Simulation summary

Calculations on a lone Ir adatom at a step of Mo(110) whose edge runs along a close-packed row with transition-state theory on r2SCAN+rVV10 (remark: this method missed its lab check on barriers; the slab's magnetism may be an artefact) yield a rate constant k(25 °C) per path for descent of the step by hopping of 6.6e-09 s⁻¹, a rate constant k(100 °C) per path for descent of the step by hopping of 8e-05 s⁻¹, a rate constant k(250 °C) per path for descent of the step by hopping of 3.6 s⁻¹ and a rate constant k(400 °C) per path for descent of the step by hopping of 1400 s⁻¹. Calculations on a single Ru adatom at a close-packed step of W(110) with transition-state theory on r2SCAN+rVV10 (remark: this method missed its lab check on barriers; the slab's magnetism may be an artefact) yield a rate constant k(25 °C) per path for descent of the step by hopping of 3.6e-14 s⁻¹, a rate constant k(100 °C) per path for descent of the step by hopping of 5.5e-09 s⁻¹, a rate constant k(250 °C) per path for descent of the step by hopping of 0.0044 s⁻¹ and a rate constant k(400 °C) per path for descent of the step by hopping of 8.4 s⁻¹. Calculations on an isolated Mo adatom at the A-type step (square microfacet) of Cu(111) with transition-state theory on r2SCAN+rVV10 (remark: this method missed its lab check on barriers; the adatom is metastable, as it's lower once it enters or rearranges the surface) yield a rate constant k(25 °C) per path for descent of the step by hopping of 29 s⁻¹, a rate constant k(100 °C) per path for descent of the step by hopping of 4100 s⁻¹, a rate constant k(250 °C) per path for descent of the step by hopping of 1.1e+06 s⁻¹ and a rate constant k(400 °C) per path for descent of the step by hopping of 2.6e+07 s⁻¹. With transition-state theory on r2SCAN+rVV10 with PBEsol's prefactor, we obtain for an isolated Ru adatom at the A step of stepped Ru(0001), the step having a square microfacet and Ge in every third edge site (remark: this method missed its lab check on barriers; the program warned about an electronic state; functionals disagree on its spin; the slab's magnetism may be an artefact; the added element's arrangement is assumed) a rate constant k(25 °C) per path for descent of the step by hopping of 0.014 s⁻¹, a rate constant k(100 °C) per path for descent of the step by hopping of 10 s⁻¹, a rate constant k(250 °C) per path for descent of the step by hopping of 19000 s⁻¹ and a rate constant k(400 °C) per path for descent of the step by hopping of 1.2e+06 s⁻¹. Calculations on a single Rh adatom at a B step (with a triangular microfacet), with Si in every second site of its edge, of Rh(111) with transition-state theory on r2SCAN+rVV10 with PBEsol's prefactor (remark: this method missed its lab check on barriers; the slab's magnetism may be an artefact; the added element's arrangement is assumed) yield a rate constant k(25 °C) per path for descent of the step by hopping of 6.4e+06 s⁻¹, a rate constant k(100 °C) per path for descent of the step by hopping of 8e+07 s⁻¹, a rate constant k(250 °C) per path for descent of the step by hopping of 1.4e+09 s⁻¹ and a rate constant k(400 °C) per path for descent of the step by hopping of 7.1e+09 s⁻¹. Calculations on Ir/Ir(111), single adatom at a B-type step with alternating Ir and Cu edge atoms with transition-state theory on RPBE with r2SCAN+rVV10's prefactor (remark: the same calculation in r2SCAN+rVV10 missed its lab check on barriers; the adatom is metastable, as it's lower once it enters or rearranges the surface; the added element's arrangement is assumed) yield a rate constant k(25 °C) per path for descent of the step by hopping of 3e-09 s⁻¹, a rate constant k(100 °C) per path for descent of the step by hopping of 4.7e-05 s⁻¹, a rate constant k(250 °C) per path for descent of the step by hopping of 2.9 s⁻¹ and a rate constant k(400 °C) per path for descent of the step by hopping of 1300 s⁻¹. With transition-state theory on RPBE with r2SCAN+rVV10's prefactor, we obtain for one adsorbed Ag atom at a close-packed step edge of Ag(100) (remark: the same calculation in r2SCAN+rVV10 missed its lab check on barriers) a rate constant k(25 °C) per path for descent of the step by hopping of 100000 s⁻¹, a rate constant k(100 °C) per path for descent of the step by hopping of 3.1e+06 s⁻¹, a rate constant k(250 °C) per path for descent of the step by hopping of 1.5e+08 s⁻¹ and a rate constant k(400 °C) per path for descent of the step by hopping of 1.3e+09 s⁻¹. Calculations on a single Al adatom at an A-type step on Al(111) with Ge in every other edge site with transition-state theory on r2SCAN+rVV10 (remark: this method missed its lab check on barriers; the adatom is metastable, as it's lower once it enters or rearranges the surface; the added element's arrangement is assumed) yield a rate constant k(25 °C) per path for descent of the step by hopping of 1.1e+06 s⁻¹, a rate constant k(100 °C) per path for descent of the step by hopping of 2.2e+07 s⁻¹, a rate constant k(250 °C) per path for descent of the step by hopping of 6.4e+08 s⁻¹ and a rate constant k(400 °C) per path for descent of the step by hopping of 4.2e+09 s⁻¹.